| compound | space group | system | theory | result |
|---|---|---|---|---|
| NaLiZnS2 | P3m1 | (0001) in-plane biaxial strain of -0.75% | PET-OMat-S (machine-learned potential) | elastic strain energy 0.681 meV/atom; mean in-plane stress σ∥ (positive = tensile) -0.792 GPa |
| SrPbMo2O8 | I-4 | +1.6% uniaxial strain along [001] | DFT (PBEsol) | elastic strain energy 0.679 meV/atom; uniaxial stress σ (positive in tension) 1.131 GPa |